Al2GaInSb4 [P-4m2], -2% [110] uniaxial strain
functional: PET-OMAD-S+D3(BJ) (machine-learned potential)
volume per atom: 29.1 Å³ per atom